Zr on Pb's site in rock-salt PbSe (Fm-3m) was studied in HSE (remark: a further charge may be stable; this method missed its lab check), where its max. stable charge state q equals 2 e and its lowest charge state that is stable equals 0.00 e.
Within r2SCAN-D4//rev-vdW-DF2, gaseous OsC10H17 in the saturated vapor over solid Os2(C5Me5)2H4 (molecular crystal, space group P2/c, 2 formula units per primitive cell) (remark: the same calculation in rev-vdW-DF2 missed its lab check on differences between like compounds; melting and decomposition are ignored; this method overstates metal-organics' vapor pressures, on average over tenfold; a very soft mode may overstate the entropy and pressure) is found to have a mole fraction x at the 1 Torr vapor-pressure temperature of 5.3e-26.
Within r²SCAN, Cd on Ga's site next to a vacancy of N in wurtzite GaN (P63mc) (charge +2, atom: Cd with 3 N at 2.14 Å, part of the defect) is found to have a Cd Bader charge q (ground state) of 0.90 e.
Within r²SCAN, the (0001) face of Si (P63/mmc) (hexagonal-diamond structure, 19.0 Å slab, cut between atomic planes 2.37 Å apart, reconstructed in a cell of 3.83 × 6.63 Å, for the outermost Si atom) (remark: may depend on the slab's thickness) is found to have a net Bader charge of 0.26 e and a d_min(Si-Si) of 2.277 angstrom.
A surface Si atom (bonded to 3 Si and 4 Ti, and to C of the adsorbate; level with the adsorbate-free surface's top heavy atom) beside intact adsorbed HCHO on clean C54-TiSi2(001) (coverage = 0.64/nm2) was studied in PBEsol ΔSCF on r2SCAN+rVV10 geometries (remark: its lab check passed, but had no case like this; the thin slab distorts; the surface is metastable, as it has a lower form), where its Si 2p3/2 core-level binding energy (CLBE, Fermi-level reference, aligned to one measured peak) equals 99.45 eV and its Si 2p3/2 binding energy shift relative to the substrate peak equals 0.29 eV.
Within optB88-vdW//rev-vdW-DF2, the reaction HCOOH* → CHOH* + O* on Mo(321) precovered with 3.0 (CH3)3CN per nm² (1.67 nm² cell) (remark: the same calculation in rev-vdW-DF2 missed its lab check on clean surfaces' barriers; the layer has a lower arrangement that the search missed; counts from the reactant's rearranged layer; the search may have missed a lower arrangement of the layer; any barrier to entering the layer is left out) is found to have an apparent activation energy relative to the gas-phase reactant of -1.08 eV.
Within r²SCAN, brittle cleavage along a (111) sheet of V solutes occupying Rh lattice sites in Rh (Fm-3m) (vanadium sheet concentration 4.0/nm², equivalent to 1 in every 4 primitive planar cells, neutral supercell, split at an interlayer distance of 2.19 Å) (remark: this method missed its lab check; r2SCAN probably overstates the clean faces' magnetism) is found to have a segregation energy per V atom from the bulk to the relaxed fracture surface (negative for an embrittler) of 0.42 eV and a change in relaxed work of separation ΔW_sep/W_sep,0 relative to the pure crystal of 5.9 %.
the reaction Ru(C6H6)(tmm)* → Ru(cyclo[CCHCHCHCHCH])(tmm)* + H* on Ru(0001) precovered with 7.5 NH per nm² (1.59 nm² cell, tmm: trimethylenemethane) was studied in harmonic transition-state theory on r2SCAN+rVV10//rev-vdW-DF2 (remark: the same calculation in rev-vdW-DF2 missed its lab check on clean surfaces' barriers; the layer has a lower arrangement that the search missed; the barrier may be too high, as the path starts above the reactants' lowest state; may be too fast, as any rise to the separated fragments isn't counted), where its log10(k_1/s⁻¹), forward step, T = 200 °C equals 6.7, its log10(k_1/s⁻¹), forward step, T = 300 °C equals 7.8 and its log10(k_1/s⁻¹), forward step, T = 400 °C equals 8.6.
the sublimation Nb2(C3H9NSi)2(NMe2)6(s) → Nb2(C3H9NSi)2(NMe2)6(g) (C3H9NSi has SMILES C[Si](C)(C)[N-2]) (P-1 molecular solid, 6 f.u. in each primitive cell, hypothetical packing borrowed from the analogous tantalum compound) was studied in PBE0-D4//rev-vdW-DF2 (remark: the same calculation in rev-vdW-DF2 missed its lab check on differences between like compounds), where its static sublimation energy without vibrational contributions equals 112.0 kJ/mol, its molar enthalpy of sublimation at T = 298 K, taken as the electronic sublimation energy minus 2RT equals 107.0 kJ/mol and its D4 term of the sublimation energy excluding zero-point and thermal effects equals 132.5 kJ/mol.
Within HSE, an As vacancy near the interface of pseudomorphic In0.5Ga0.5As on InP(001) (0.8 Å into the In0.5Ga0.5As from interface 1, at a site bonded to 1 Ga + 3 In) (remark: one site in one model; one charge is only metastable; this method missed its lab check) is found to have a trap energy E_T − E_V for the +1/-1 transition, with respect to the InP valence band of 1.09 eV, a CTL (+1/-1) depth below the InP CBM of 0.23 eV, a trap energy E_T − E_V for the 0/-1 transition, with respect to the In0.5Ga0.5As valence band of 0.57 eV, a CTL (0/-1) depth below the In0.5Ga0.5As CBM of -0.05 eV, a trap energy E_T − E_V for the 0/-1 transition, with respect to the InP valence band of 1.03 eV and a CTL (0/-1) depth below the InP CBM of 0.29 eV.
The band of the Mo-F stretch of F bonded to Mo (the higher in wavenumber of 2 such; one mode per cell) at the reacting site after the step O-H* + MoF6 → O-MoF5* + HF on α-Al2O3(0001) (hydroxylated, bridging OH: 15.3 nm⁻²) (1.4 nm² surface cell) was studied in r2SCAN+rVV10 (remark: not checked against measurements; the product may have lower forms), where its infrared band strength per cell for out-of-plane polarisation equals 49 km/mol.
monoclinic P21/c Hf0.25Zr0.75O2 with 3.12% cation-site Mg doping and 1.56% of O sites vacant for charge compensation (zero pressure, one Zr24Hf7MgO63 SQS) was studied in HSE06 on r2SCAN+rVV10 geometries (remark: not checked against measurements), where its shift of the highest occupied level from its position in the polar Pca2_1 phase, using anion alignment equals 0.01 eV and its conduction band minimum relative to that of the polar Pca21 phase (aligned at the anions) equals 0.13 eV.
Within r2SCAN ΔSCF, K substituting for Al (K(Al)) in wurtzite AlN (charge -2, atom: Al with 4 N at 1.80 to 1.92 Å, 3.2 Å from the defect) (remark: such values missed their lab check, which had only other elements) is found to have an E_B(Al 2p) − E_B(Al 2p, perfect crystal) of -1.22 eV, an initial-state component of the aluminum 2p XPS chemical shift, referenced to the defect-free host of -1.20 eV and a ΔE_B(Al 2p) due to final-state effects (vs. the pristine host) of -0.02 eV.
the reaction Si3H8* → SiH3SiH2SiH2* + H* on Si-terminated tetragonal WSi2(112) precovered with 12.9 O per nm² (1.24 nm² cell) was studied in harmonic transition-state theory on r2SCAN+rVV10//rev-vdW-DF2 (remark: the same calculation in rev-vdW-DF2 missed its lab check on clean surfaces' barriers; the surface itself rearranges; it may split as it lands; may include a further rebuilding of the surface), where its log10(k_1/s⁻¹), forward step, T = 200 °C equals 0.6, its log10(k_1/s⁻¹), forward step, T = 300 °C equals 2.7 and its log10(k_1/s⁻¹), forward step, T = 400 °C equals 4.2.
Within HISS, B on Be's site in wurtzite BeO (P63mc) (net spin 1 μB at charge 0 and 0 μB at charge -1) (remark: one charge is never the lowest (negative U); this method missed its lab check) is found to have a (0/−) thermodynamic transition level above the valence band edge of 7.50 eV and a (0/−) thermodynamic transition level below the conduction band edge of 3.35 eV.
the second transition state in the aqueous cleavage of the Si-Si bond of SiF3-SiH2CH3 (a cluster model of carbon-doped silicon) by HF2⁻ (3 further explicit waters, etchant at 1 mol/L, associative path; at this point: Si-F forms and H transfer) was studied in ωB97M-V/SMD//B3LYP-D4, where its Wiberg bond index of the Si–Si bond to the leaving group equals 0.87, its IAO charge on the central Si atom equals 1.65 e, its leaving-silicon IAO charge equals 0.51 e and its Wiberg index of the developing Si···F bond equals 0.17.